Calculated properties

Ge at the (11-22)[1-100] symmetric tilt grain boundary in hcp Ru, substituting on the most open Ru site, one solute atom per 0.95 nm²; DFT (r2SCAN) (remark: this method missed its lab check); segregation energy relative to a substitutional site in bulk Ru (negative = favorable segregation): -0.34 eV